DFT results

According to PBEsol ΔSCF on r2SCAN+rVV10 geometries, a surface Ru atom (bonded to H, 6 Al and 4 Ru, and to C of the adsorbate; 0.1 Å above the adsorbate-free surface's top heavy atom; one of 2 alike) beside intact adsorbed NiCp2 on clean (110) surface of RuAl (adsorption density 1.00 nm⁻²) (remark: its lab check passed, but had no case like this; partly dissociated, with a bond stretched by over 18%) has a Ru 3d5/2 relative binding energy (substrate line set to zero) of 0.09 eV.